DFT results

At the HISS level, the Y-vacancy pair (Y_Zr–V_O) in HfO4Zr [Pc] (on the O site with 1 Hf + 2 Zr neighbours at a mean 2.11 Å, net spin 1 μB at charge +2 and 0 μB at charge +1) (remark: the host also self-traps holes; such values missed their lab check) shows a vertical photoionization energy (hole release from charge +2) of 2.35 eV.
At the DD-r2SCAN level, the In-Lu pair (In_Hf–Lu_Hf) in monoclinic HfO2 [P21/c] (net spin 1 μB at charge -1 and 0 μB at charge -2, in a metastable form at charge -2) (remark: one charge is never the lowest (negative U); the pair isn't bound at some charges; the host also self-traps holes; such values missed their lab check) shows a vertical photoionization energy (hole release from charge -1) of 2.82 eV.